Computed values

HLE17 run on cubic Co6Hf2C (space group Fm-3m), spin polarisation off finished: DOS within ~0.2 eV of E_F = 1.055 states/eV per atom
r2SCAN run on cubic GaLi2Ca (space group Fm-3m) finished: compression modulus = 31 GPa